{"formula": "ordered NbSnS₃.₅Se₀.₅", "sg": "P3m1", "case": "Bi substituting for Nb (next to 3 S and 3 Se), 1 out of 6", "xc": "BEEF-vdW", "remark": "doubtful: it includes the strain energy of another functional's geometry", "substitutional energy [eV]": 2.56}